Calculated properties

compound & symmetry & system & functional & remark & result & lab value \\
\hline
CsCl-type HgMn & - & - & r²SCAN & - & DOS within ~0.4 eV of EF 0.460 states/eV per atom; largest single-site spin moment (m_max) 4.153 μ_B & ordered moment = 3.7 μB (powder, for Mn, neutron diffraction) \\
SnMo2TiS8 & No. 12 & +0.8% biaxial strain in the (001) plane & PBE & - & DOS within ~0.4 eV of EF 0.503 states/eV per atom; strain energy 0.617 meV per atom; mean in-plane stress (negative in compression) 0.770 GPa & - \\
Co3S4 & Fd-3m & +1% biaxial strain in the (001) plane & PBE & - & DOS within ~0.4 eV of EF 0.675 states/eV per atom; strain energy 1.573 meV per atom; mean in-plane stress (negative in compression) 1.880 GPa & - \\
AuAg9InSn & P4mm & - & PBE & - & DOS within ~0.4 eV of EF 0.295 states/eV per atom & - \\
Sn7Ir5 & No. 107 & +3% uniaxial strain along [001], other dimensions held & revTPSS & doubtful & DOS within ~0.4 eV of EF 0.373 states/eV per atom & - \\
CdMn5S & No. 123 & - & LDA & - & DOS within ~0.4 eV of EF 0.802 states/eV per atom; largest single-site spin moment (m_max) 3.529 μ_B & - \\
Ge3C2S2 & No. 143 & +2% biaxial strain in the (0001) plane & LDA & - & DOS within ~0.4 eV of EF 0.176 states/eV per atom & - \\
NiCo2VSi2 & No. 26 & +2.4% biaxial strain in the (001) plane, other dimensions held & PBE & - & DOS within ~0.4 eV of EF 0.942 states/eV per atom; degree of spin polarisation around EF 15.43 %; largest single-site spin moment (m_max) 1.020 μ_B; mean in-plane stress (negative in compression) 9.656 GPa & - \\
WNbS2Se2 & No. 6 & -1.5% uniaxial strain along [010] & LDA & - & DOS within ~0.4 eV of EF 0.390 states/eV per atom & - \\
Hf3Nb5C2N6 & Amm2 & +2% biaxial strain in the (001) plane & r²SCAN & - & DOS within ~0.4 eV of EF 0.325 states/eV per atom; mean in-plane stress (negative in compression) 10.29 GPa & - \\
monoclinic Nb6C5 & - & -2.4% uniaxial strain along [100] & revPBE & - & DOS within ~0.4 eV of EF 0.354 states/eV per atom & - \\
Ge2ScGa3S8 & No. 21 & - & PBEsol & - & DOS within ~0.4 eV of EF 0.227 states/eV per atom & - \\
Cu15Al4 & P4/mmm & -3% biaxial strain in the (001) plane & PBE & - & DOS within ~0.4 eV of EF 0.304 states/eV per atom; mean in-plane stress (negative in compression) -5.023 GPa & - \\
In3Co & No. 136 & on the lattice of RhIn3 & LDA & - & DOS within ~0.4 eV of EF 0.508 states/eV per atom & - \\
AlBAs2 & No. 38 & - & r2SCAN+D3(BJ) & - & DOS within ~0.4 eV of EF 0.082 states/eV per atom & - \\
W2MoSnS8 & P-6m2 & - & PBE+D3(BJ) & - & DOS within ~0.4 eV of EF 0.081 states/eV per atom & - \\
GeGa2Sb2Te7 & No. 164 & - & PBEsol & doubtful & DOS within ~0.4 eV of EF 0.288 states/eV per atom & - \\
HfSi6C4Ge3 & R3m & - & LAK & - & DOS within ~0.4 eV of EF 0.220 states/eV per atom & - \\
Ta2W2Se7Te & P1 & - & rev-vdW-DF2 & doubtful & DOS within ~0.4 eV of EF 0.481 states/eV per atom & - \\
InZn8Y2Na & No. 25 & +1.6% uniaxial strain along [001], other dimensions held & LDA & - & DOS within ~0.4 eV of EF 0.479 states/eV per atom & - \\
Al2W3Ti3C4 & No. 156 & - & PBEsol & - & DOS within ~0.4 eV of EF 0.378 states/eV per atom & - \\
Si5GeP8 & Pm & -1.5% biaxial strain in the (010) plane & PBE & - & DOS within ~0.4 eV of EF 0.121 states/eV per atom; strain energy 3.952 meV per atom; mean in-plane stress (negative in compression) -2.101 GPa & - \\
Chevrel-phase Mo6LiSe8 & - & - & vdW-DF-cx & - & DOS within ~0.4 eV of EF 0.530 states/eV per atom & - \\
Ni3Co2Si10 & No. 139 & -1.5% biaxial strain in the (001) plane & PBEsol & - & DOS within ~0.4 eV of EF 0.203 states/eV per atom; strain energy 4.194 meV per atom; mean in-plane stress (negative in compression) -3.506 GPa & - \\
Mo3Ti2HfN6 & No. 156 & +0.8% biaxial strain in the (0001) plane & r²SCAN & - & DOS within ~0.4 eV of EF 0.395 states/eV per atom; strain energy 2.003 meV per atom; mean in-plane stress (negative in compression) 4.126 GPa & - \\
CrMo2Zr3N6 & No. 156 & - & PBE & not the ground state & DOS within ~0.4 eV of EF 0.453 states/eV per atom; degree of spin polarisation around EF 7.93 %; largest single-site spin moment (m_max) 2.160 μ_B & - \\
Ni3CoSi8 & No. 47 & -1% biaxial strain in the (001) plane & vdW-DF2 & - & DOS within ~0.4 eV of EF 0.206 states/eV per atom & - \\
Al2Nb3Ti3C4 & No. 156 & +1% biaxial strain in the (0001) plane & PBEsol & - & DOS within ~0.4 eV of EF 0.328 states/eV per atom; strain energy 2.780 meV per atom; mean in-plane stress (negative in compression) 3.650 GPa & - \\
Ti3HfSe5O3 & No. 25 & at 3 GPa & PBEsol & - & DOS within ~0.4 eV of EF 0.255 states/eV per atom & - \\
Al5Ir & No. 167 & +0.8% biaxial strain in the (0001) plane & PBE & - & DOS within ~0.4 eV of EF 0.426 states/eV per atom & - \\
W6MoN7 & P-6m2 & +3% biaxial strain in the (11-20) plane, other dimensions held & optB86b-vdW & - & DOS within ~0.4 eV of EF 0.567 states/eV per atom & - \\
Ag2Mg & No. 194 & - & PBEsol & - & DOS within ~0.4 eV of EF 0.385 states/eV per atom & - \\